Task: estimate the r²SCAN result for a Cd substitutional on Al (CdAl) in LiMoOsAl (F-43m, No. 216) (1 in every 8 substituted).
Answer: lattice constant a 6.062 angstrom, doped-site bond distance d_avg, averaged over the 8 nearest neighbours 2.665 angstrom and relative change in mean atomic volume 1.146 %

Q: What does r²SCAN give for TaNbSi2P2 (P4mm, No. 99)?
A: The lattice constant a is 3.426 angstrom and the c is 7.735 angstrom.

Q: What does r²SCAN give for a Zr substitutional on Fe (ZrFe) in naquite (FeSi) (1 in every 32 substituted) (remark: doubtful: the cells may be in different spin or electronic states, so their differences needn't come from the stated change)?
A: The lattice constant a is 4.466 angstrom, the doped-site bond distance d_avg, averaged over the 13 nearest neighbours is 2.647 angstrom and the relative change in mean atomic volume is 4.359 %.

Q: What does r²SCAN give for a K substitutional on La (KLa) in infinite-layer LaNiO2 (1 in every 8 substituted)?
A: The lattice constant a is 3.924 angstrom, the c is 3.408 angstrom, the doped-site bond distance d_avg, averaged over the 8 nearest neighbours is 2.738 angstrom and the relative change in mean atomic volume is -0.179 %.

Task: estimate the PBEsol result for Fe2Pd6Cu (Fmmm).
Answer: lattice constant a 3.885 angstrom, lattice parameter b 10.90 angstrom, c 11.65 angstrom, mass density 10.96 g/cm^3, average nearest-neighbor distance 2.580 angstrom and shortest interatomic distance 2.572 angstrom

Task: estimate the r²SCAN result for a Hf substitutional on Nb (HfNb) (site 5 of 5) in Nb2AsP (C2, No. 5) (1 in every 16 substituted).
Answer: lattice constant a 10.77 angstrom, lattice parameter b 11.67 angstrom, c 4.818 angstrom, doped-site bond distance d_avg, averaged over the 6 nearest neighbours 2.624 angstrom and relative change in mean atomic volume 0.833 %

Q: What does PBEsol give for Bi substituting for Sn in Ba2Ir2SnSi (P4mm) (1 in 4)?
A: The lattice constant a is 4.227 angstrom, the c is 9.575 angstrom, the doped-site bond distance d_avg, averaged over the 4 nearest neighbours is 2.716 angstrom and the relative change in mean atomic volume is 7.674 %.

Q: What does r²SCAN give for CuAlSSe (I2_12_12_1, No. 24)?
A: The lattice constant a is 5.434 angstrom, the lattice parameter b is 5.445 angstrom and the c is 10.77 angstrom.

Task: estimate the r²SCAN result for BaRh3B2 (P6/mmm).
Answer: lattice constant a 5.743 angstrom and c 2.958 angstrom

Task: estimate the r²SCAN result for Au12Ag3Ga (P4/mmm).
Answer: lattice constant a 4.139 angstrom and c 16.21 angstrom

Task: estimate the r2SCAN+D3(BJ) result for a P substitutional on Se (PSe) (site 1 of 4) in TaMoS2Se2 (P3m1, No. 156) (1 in every 12 substituted).
Answer: lattice constant a 3.314 angstrom, c 25.06 angstrom, doped-site bond distance d_avg, averaged over the 3 nearest neighbours 2.414 angstrom and relative change in mean atomic volume -0.487 %

Task: estimate the r²SCAN result for Ga2PAs (P3m1, No. 156).
Answer: lattice constant a 3.918 angstrom and c 12.92 angstrom

Task: estimate the r²SCAN result for a Fe substitutional on In (FeIn) in delafossite AgInO2 (R-3m, No. 166) (x_Fe = 14.3%).
Answer: lattice constant a 3.231 angstrom, c 18.90 angstrom, doped-site bond distance d_avg, averaged over the 6 nearest neighbours 1.960 angstrom and relative change in mean atomic volume -3.864 %

Q: What does r²SCAN give for TiMo3 (Immm)?
A: The lattice constant a is 3.159 angstrom, the lattice parameter b is 4.414 angstrom, the c is 8.957 angstrom, the mass density is 8.927 g/cm^3, the average nearest-neighbor distance is 2.697 angstrom and the shortest interatomic distance is 2.691 angstrom.

Task: estimate the r²SCAN result for an O substitutional on S (OS) (site 2 of 4) in Cd8S4SeTe3 (Pm, No. 6) (1 in every 8 substituted).
Answer: lattice constant a 10.27 angstrom, lattice parameter b 4.328 angstrom, c 10.29 angstrom, doped-site bond distance d_avg, averaged over the 4 nearest neighbours 2.278 angstrom and relative change in mean atomic volume -2.619 %

Q: What does r²SCAN give for Nb2Rh2In (I4/mmm)?
A: The lattice constant a is 3.216 angstrom, the c is 16.32 angstrom, the mass density is 9.968 g/cm^3, the average nearest-neighbor distance is 2.719 angstrom and the average bond length from Nb to its 8 closest atoms is 2.775 angstrom.